Simulation summary

Within r2SCAN+rVV10, the band of the Al-F stretch of F bonded to Al (mixed with the motion of the slab's own bonds; 7 modes per cell) on fluorinated α-Al2O3(0001), with 5.1 terminal F and 5.1 bridging F per nm² (cell area 1.4 nm²) is found to have a mean length of the stretching bonds of 1.628 Å and a Cartesian force constant between the bond's two atoms (along the bond) of 31.1 eV/Å².
The band of the symmetric C-H stretch of CH3 bonded to N (4 modes per cell) at the reacting site after the step Si-H* + HfCp(NMe2)3 → Si-Hf(C5H5)(NMe2)2* + HNMe2 on Si(100)-(2×1), with one H on each dimer atom (1.2 nm² cell) was studied in rev-vdW-DF2 (remark: the product may have lower forms), where its mean length of the stretching bonds equals 1.110 Å.
Within rev-vdW-DF2, the band of the symmetric N-H stretch of weakly hydrogen-bonded NH2 bonded to Si (2 modes per cell) at the reacting site before the step N-H* + SiH3(NiPr2) → N-SiH3* + HNiPr2 on β-Si3N4(0001) with 6.0 NH2 and 6.0 NH per nm² (1.5 nm² cell) is found to have a mean length of the stretching bonds of 1.021 Å.
The band of the O-H stretch of OH bonded to Si (3 modes per cell) at the reacting site before the step O-H* + Si(nPr)(OMe)3 → O-Si(nPr)(OMe)2* + MeOH on α-cristobalite SiO2(101) with a single-silanol density of 4.9 nm⁻² (cell area 1.6 nm²) was studied in rev-vdW-DF2, where its mean length of the stretching bonds equals 0.976 Å.
The band of the Zn-O stretch of O bonded to two Hf and Zn (mixed with the motion of the slab's own bonds; 2 modes per cell) at the reacting site after the step O-H* + ZnEt2 → O-ZnEt* + C2H6 on hydroxylated m-HfO2(-111) with 2.3 terminal and 2.3 bridging OH groups per nm² (cell area 1.3 nm²) was studied in PBEsol (remark: the product may have lower forms), where its mean length of the stretching bonds equals 1.878 Å.
The band of the Sn-O stretch of OH bonded to Sn (mixed with the torsion of OH bonded to Sn; 6 modes per cell) on hydroxylated rutile SnO2(110), with 4.7 terminal OH and 4.7 bridging OH per nm² (cell area 1.3 nm²) was studied in r2SCAN+rVV10, where its mean length of the stretching bonds equals 2.032 Å, its Cartesian force constant between the bond's two atoms (along the bond) equals 12.3 eV/Å² and its share of the named motion in the band equals 75 %.
The band of the antisymmetric N-H stretch of hydrogen-bonded NH2 bonded to Al (one mode per cell) at the reacting site after the step N-H* + Hf(NMe2)4 → N-Hf(NMe2)3* + HNMe2 on NH2/H-terminated AlN(10-10) (one NH2 on each surface Al, one H on each surface N) (cell area 0.9 nm²) was studied in PBEsol (remark: the product may have lower forms), where its mean length of the stretching bonds equals 1.027 Å.
Within rev-vdW-DF2, the band of the C-C stretch of CH3 bonded to C (mixed with the rock of CH3 bonded to C; skeletal bend at S bonded to C and two Cu; one mode per cell) at the reacting site after the step EtSH → SEt* + H* (EtSH dissociates at a bond to H) on uncovered (111) face of copper (cell area 0.9 nm²) (remark: the product may have lower forms) is found to have a mean length of the stretching bonds of 1.517 Å.
Within rev-vdW-DF2, the band of the Si-H stretch of SiH bonded to two Cl and Si (one mode per cell) at the reacting site after the step SiH2Cl2(g) → SiHCl2* + H* (at the two atoms of one dimer (bare Si and bare Si)) on clean Si0.25Ge0.75(001)-2×1 (cell area 2.5 nm²) (remark: the product may have lower forms) is found to have a mean length of the stretching bonds of 1.494 Å.